Simulation summary

Crystal  Symmetry  Theory  Volume per atom [A^3/atom]
CuTiS2  P63/mmc  r²SCAN+rVV10  15.3